r2SCAN meta-GGA gives the point defect Co$_{\mathrm{In}}$ in ordered In$_{0.5}$Al$_{0.5}$P (space group P$\bar{4}$m2) a Bader charge of the Co atom (defect charge +1) of 0.50 e, a Bader charge of the Co atom (defect charge 0) of 0.60 e, a Bader charge of the Co atom (defect charge -1) of 0.66 e and a Bader charge of the Co atom (defect charge -2) of 0.45 e.

r2SCAN+rVV10 gives the point defect Co$_{\mathrm{i}}$ in 2H-MoTe$_{2}$ (remark: this charge state isn't settled) a Bader charge of the Co atom (defect charge +1) of -0.03 e.